DFT results

When the elementary step CH* -> C* + H* on the Rh(100) surface is calculated with optB88-vdW//rev-vdW-DF2 (remark: the same calculation in rev-vdW-DF2 missed its lab check), the ETS − EIS, with the adsorbed reactant as initial state is 0.74 eV.